DFT results

According to DFT-r2SCAN, Co2UP2 (I4/mmm) (substrate: Si(001)) has a misfit strain for the best simple lattice match to Si(001) of 0.2 %, a strain ε of the best symmetry-retaining coincidence lattice with Si(001) of 0.2 %, a misfit strain for the best simple symmetry-preserving match to Si(001) of 0.2 % and a minimum coincidence cell area A_min on Si(001) (misfit ≤ 2%) of 15 Å².